{"formula": "CsBa2PaS5", "sg": "Immm", "xc": "r2SCAN+rVV10", "me*[100] [m₀]": 2.0, "electron effective mass along [001] [m₀]": 12, "electron effective mass along [010] [m₀]": 19}
{"formula": "K2NdTmS4", "sg": "P2/m", "xc": "r2SCAN+rVV10 shifted to the HSE06 gap", "remark": "4f levels left out", "direct absorption edge (α = 1 μm⁻¹) [eV]": 3.63, "calculated E_onset − Eg [eV]": 0.50, "direct absorption edge (α = 10 μm⁻¹) [eV]": 3.84, "direct absorption coefficient at 589 nm [per μm]": 0.00, "ideal solar conversion efficiency of a 0.5 micron thick PV cell without phonon-assisted absorption [%]": 1.1}
{"formula": "C28H28P6", "sg": "P-1", "xc": "r2SCAN+rVV10", "formation energy per atom [eV atom⁻¹]": 0.0}
{"formula": "ordered Sc2Mg0.5Zn2.5", "sg": "P4/mmm, tetragonal", "xc": "DFT-r2SCAN", "nearest-neighbour Mg–Zn distance [Å]": 2.86, "nearest-neighbour Sc–Zn distance [Å]": 2.86}